Simulation summary

crystal & space group & system & theory & remark & result \\
\hline
4H-SiC & - & H$_{\mathrm{i}}$-Cl$_{\mathrm{C}}$ complex & r²SCAN & Cl_C–H_i(+4) may not be converged & binding energy of the complex for (Cl$_{\mathrm{C}}$-H$_{\mathrm{i}}$)$^{••••}$ formed from Cl$_{\mathrm{C}}^{•••}$ + H$_{\mathrm{i}}^{•}$ (> 0 is attractive) -0.88 eV \\
Cs$_2$O$_2$ & No. 71 & V$_{\mathrm{O}}$ center, optimal growth conditions for forming the defect & r2SCAN+rVV10 with HSE06 band edges & - & E$_{form}$ at the VBM (q = 0) 0.20 eV; E$_{form}$ at the VBM (q = -1) 3.39 eV \\